First-principles data

compound & symmetry & case & method & remark & result \\
\hline
CsBrF$_{2}$ & P6$_{3}$/mmc & - & DFT-PBEsol & - & V/N 30.7 Å³/atom \\
Ir2CoNiAl4 & P4mm & - & DFT-PBEsol & - & magnetic moment per atom 0.06 Bohr magnetons per atom \\
ZrMo2O8 & C2/m & +0.8% uniaxial strain along [001] & HSE06+D3(BJ) & - & calculated minimum direct band gap 4.454 eV \\
Pt$_{5}$GaAs & P4/mmm & strained +1.5% in shear between [100] and [001] & DFT-r2SCAN & - & mean nearest-neighbour (NN) spacing 2.589 Å; shortest As–neighbor distance in the first coordination shell 2.514 Å; longest As–neighbour distance in the first coordination sphere 2.558 Å \\
C12H8AgN5O3 & C2 & P = 4 GPa & TASK & doubtful & directionally averaged hole effective mass (harmonic mean) 4.550 m_e \\
Sc3Al2N5 & I-4m2 & - & MGGAC & - & calculated minimum direct band gap 2.707 eV \\
HfTiAsB & P6$_{3}$mc & cell parameters taken from HfTiAsP & PBEsol+DMFT & - & largest screened d-shell local moment in the paramagnetic phase 0.055 μ_B; maximum equal-time d-shell moment 1.526 μ_B; m*/m$_{band}$ 1.071 \\
TiIr$_{2}$Ni & I$\bar{4}$m2 & - & SevenNet-0 (machine-learned potential) & - & V/N 13.6 Å³/atom \\
ThCr2Ge2 & I4/mmm & at 7.5 GPa & optB86b-vdW & - & near-Fermi-level density of states (DOS, window half-width ≈ 0.2 eV) 0.806 states/eV per atom; largest on-site spin moment 2.217 μ_B \\
Sc$_{4}$CSeS$_{2}$ & Imma & Imma ordering, 62% unlike pairs & DFT-r2SCAN & - & near-Fermi-level density of states (DOS, window half-width ≈ 0.4 eV) 0.330 states/eV per atom; ΔE vs. Cmmm order 71.76 meV atom⁻¹ \\
Fe$_{6}$ZnSi & P$\bar{6}$m2 & - & PET-OMat-S (machine-learned potential) & - & G$_{VRH}$ 52.07 GPa; Young's modulus E in the Hill approximation 139.7 GPa; c$_{11}$ 224.6 GPa; c$_{12}$ 143.3 GPa; c$_{13}$ 76.43 GPa; c$_{33}$ 281.8 GPa \\
TiNbSb & I4/mmm & - & MS0 & - & ΔE$_{f}$ -0.45 eV/atom \\
LuMnRh$_{2}$ & Pmmm & - & MS0 & doubtful: it includes the strain energy of another functional's geometry & ΔE$_{f}$ -0.66 eV/atom \\
Cd$_{5}$HgO$_{6}$ & C2/m & +1.6% (001) biaxial strain, out-of-plane dimension fixed & optB88-vdW & - & near-Fermi-level density of states (DOS, window half-width ≈ 0.4 eV) 0.320 states/eV per atom; E$_{strained}$ − E$_{unstrained}$ 6.892 meV atom⁻¹; average in-plane normal stress (+ tensile, − compressive) 4.868 GPa \\
cadmium aluminate (CdAl$_{2}$O$_{4}$) & P$\bar{4}$2m & - & DFT-PBEsol & - & bulk modulus 109 GPa \\
ordered Sr$_{0.5}$Ca$_{0.5}$O$_{2}$ & C2 & - & DFT-PBEsol & - & lowest ω$_{opt}$(Γ) (< 0 if imaginary) 130.9 1/cm; mean clamped-ion dielectric constant 3.454; directionally averaged long-wavelength refractive index 1.859 \\
ScInGaAlO$_{6}$ & R3 & - & DFT-HSE06 & doubtful: the cell isn't fully relaxed & calculated bandgap energy 4.49 eV \\
Cs$_{2}$Ge$_{2}$Se$_{5}$ & P2$_{1}$/c & - & MACE-MPA-0 (machine-learned potential) & - & bulk modulus 9 GPa \\
Sr$_{2}$Zn$_{3}$Ga$_{4}$Si & P$\bar{4}$m2 & (001) biaxial strain, ε = -0.8% & DFT-r2SCAN & - & V/N 19.9 Å³/atom \\
SrCdH$_{4}$F$_{8}$ & F222 & - & EV93 & - & calculated minimum direct band gap 6.247 eV \\
Mo$_{3}$Co$_{3}$Ni$_{2}$ & Pmm2 & cell parameters taken from Mo$_{3}$Co$_{3}$Pt$_{2}$ & DFT-PBEsol & - & polycrystalline longitudinal sound velocity 5.050 km/s; aggregate shear-wave velocity V$_{S}$ 2.535 km/s; Debye temperature from elastic wave velocities 354.1 K \\
RuAl$_{2}$ & Fm$\bar{3}$m & - & DFT-r2SCAN & - & V/N 16.4 Å³/atom \\
ScSb & P63/mmc & - & OFR2 & - & near-Fermi-level density of states (DOS, window half-width ≈ 0.2 eV) 0.204 states/eV per atom; mean Fermi speed 4.860 10⁵ m/s \\
MgSn$_{2}$Se$_{3}$ & Immm & - & DFT-HSE06 & doubtful: it includes the strain energy of another functional's geometry & ΔE$_{f}$ -0.69 eV/atom \\
ordered SrNiSn$_{0.5}$Si$_{1.5}$ & Cm & ε_[100] = +1.5%, uniaxial & DFT-PBEsol & - & V/N 19.4 Å³/atom \\
IrRhSi$_{2}$ & P2$_{1}$/m & (010) biaxial strain, ε = -1% & SevenNet-l3i5 (machine-learned potential) & - & V/N 14.2 Å³/atom \\
Mg$_{2}$SnTe$_{4}$ & I$\bar{4}$2m & - & WC & - & directionally averaged hole effective mass (harmonic mean) 0.257 m_e; isotropic Poisson ratio (VRH) 0.325; polycrystalline longitudinal sound velocity 2.844 km/s; aggregate shear-wave velocity V$_{S}$ 1.449 km/s; Debye temperature from elastic wave velocities 148.7 K \\
Sb2Se2Te & R3m & - & RPA@r2SCAN & - & ΔE$_{f}$ -0.21 eV/atom \\
NpAsTe & P4/nmm & - & CHGNet 0.3.0 (machine-learned potential) & - & V/N 24.7 Å³/atom \\
MoVTe$_{4}$ & P$\bar{3}$m1 & +2% (0001) biaxial strain, out-of-plane dimension fixed & r2SCAN+rVV10 & - & calculated bandgap energy 0.00 eV \\
Ta$_{3}$W$_{2}$Mo$_{4}$ & P$\bar{3}$m1 & - & MACE-MPA-0 (machine-learned potential) & - & ΔE$_{f}$ -0.13 eV/atom \\
Ag$_{2}$InSbSe$_{4}$ & I$\bar{4}$m2 & (001) biaxial strain, ε = -1% & DFT-r2SCAN & - & near-Fermi-level density of states (DOS, window half-width ≈ 0.2 eV) 0.223 states/eV per atom; E$_{strained}$ − E$_{unstrained}$ 2.152 meV atom⁻¹; average in-plane normal stress (+ tensile, − compressive) -1.499 GPa \\